Calculated properties

Formula; Symmetry; Case; Functional; Result
Gd12Mg3Al10Si6O48; R-3; -; HSE06; computed direct band gap 5.47 eV
TaIr7; P4/mmm; no spin; r2SCAN; "density 21.81 g/cm³; cohesion energy 7.58 eV/atom; DOS at the Fermi level 0.676 per eV per atom"
Y2C3; I-43d; (321) surface; r2SCAN+rVV10; surface energy per unit area 1.50 J/m2
SrV2As2O8; P4bm; -; r2SCAN+U; "shear modulus G 22 GPa; Young's modulus of elasticity 57 GPa"
Hf2WB6; R-3m; -; r2SCAN; net magnetic moment μ 0.00 μB per atom
NaLaO2 (sodium lanthanum oxide); R-3m; -; r2SCAN; computed energy band gap 3.96 eV
Y3N2F2; R-3m; -; r2SCAN+rVV10; "weighted surface energy γ̄ (Wulff shape) 0.74 J/m2; area fraction of the dominant facet family in the Wulff shape 60 %; degree of flatness of the equilibrium particle shape 3.4; Wulff shape elongation 1; equilibrium crystal shape (ECS) sphericity Ψ 0.69; 5 nm particle formation energy -2.766 eV/atom"
AuScO2; R-3m; -; r2SCAN; computed direct band gap 2.28 eV
CaMgCd2Te4; I-4; -; r2SCAN; formation energy -0.94 eV/atom
ScFe4Co3; P4/mmm; (110) slab; r2SCAN; work function Φ 4.32 eV
ordered NaAgGa0.25Al1.75O4; P1; (100) slab; r2SCAN; surface energy per unit area 1.27 J/m2
Be8BCl3F16; Pmm2; -; r2SCAN; net magnetic moment μ 0.00 μB per atom
Be2BPN4; I-4; -; r2SCAN; formation energy -1.18 eV/atom
BaHfAs2; R-3m; -; r2SCAN; compression modulus 69 GPa
AgBeAuO4; P4/nmm; -; r2SCAN+rVV10; net magnetic moment μ 0.00 μB per atom
LiBeN; Cmce; (100) slab; r2SCAN; ionization energy 3.04 eV